DFT results

| Compound | Symmetry | System | Method | Remark | Result |
|---|---|---|---|---|---|
| FePb2TaO6 | Fm-3m | +2% biaxial strain in the (111) plane, other dimensions held | DFT-PBEsol | - | average nearest-neighbor distance 2.170 Å; minimum first-shell coordination distance d_min of Pb 2.827 Å; largest Pb–ligand distance in the first coordination shell 2.877 Å |
| MoSn2S3Se3 | P3m1 | - | DFT-PBE | doubtful | average DOS within approximately ±0.2 eV of the Fermi level 0.224 states/eV per atom |